Simulation summary

1. Zn_Al defect near the interface between amorphous Al2O3 and the amorphous In3GaZn2O8 beneath it, a-Al2O3 side, 1.3 Å from interface 1, site with 4 O nearest neighbors: HSE06 (remark: one site in one model; shallow levels aren't counted; includes a wider rearrangement of the stack) lowest-formation-energy charge state with the Fermi level at the valence band edge of amorphous In3GaZn2O8 1 e, most stable charge state when E_F lies at the CBM of a-In3GaZn2O8 -1 e